Simulation summary

| formula | symmetry | case | method | remark | defect concentration for a 10% reduction in lattice thermal conductivity at room temperature [cm^-3] | defect concentration for a 50% reduction in lattice thermal conductivity at room temperature [cm^-3] |
|---|---|---|---|---|---|---|
| alpha-Al2O3 | R-3c | interstitial Mg, charge +2, no free-carrier scattering, averaged over directions | HSE06 (partly with r²SCAN force constants) + T-matrix and Boltzmann transport | the same calculation in r2SCAN missed its lab check on dopants that give free carriers; the defect's scattering is probably a little low | 4.6e+19 | 9.1e+20 |